Simulation summary

Formula; Space group; Case; Theory; Strain perpendicular to the (100) plane [%]
Cu2O3Si; Cmc2_1; biaxially strained by +1.6% in the (100) plane; rVV10; -2.289
Ag2Zn; I4/mmm; biaxially strained by -1.2% in the (100) plane; DFT (r2SCAN); 1.812